| compound | space group | system | theory | remark | result |
|---|---|---|---|---|---|
| Mn2TiSi | Fm-3m | (110) surface | r2SCAN | - | work function 4.53 eV |
| (NO2)8Au(PF6)7F6 | Cmmm | - | HSE06+D3 | - | calculated band gap 4.82 eV |
| tetragonal PbMg16Hf15N32 | P-4m2 | (102)-oriented surface | r2SCAN | may be polar | surface energy 1.73 J/m² |
| Sr3Al10Si2 | C2/m | (31-3) surface | r2SCAN | - | work function 3.76 eV |
| rhombohedral NiMnGe2O6 | R-3 | - | r²SCAN+U | - | calculated least direct gap 2.84 eV; calculated band gap with spin-orbit coupling 2.81 eV |
| trigonal KYTh2O6 | P-3m1 | - | r2SCAN | - | mean surface energy of the equilibrium shape 0.68 J/m²; share of the equilibrium shape on its main form of face 71 %; flatness of the equilibrium shape 1.25; elongation of the equilibrium shape 1; sphericity of the equilibrium shape 0.85; formation energy of a 5 nm particle -3.510 eV per atom |
| orthorhombic K3TaO4 | Pnma | - | HSE06 | - | calculated least direct gap 5.78 eV; calculated band gap with spin-orbit coupling 5.74 eV |
| hexagonal HoErTaB6 | P-6m2 | (11-20)-oriented surface | r²SCAN+rVV10 | - | surface energy 2.86 J/m² |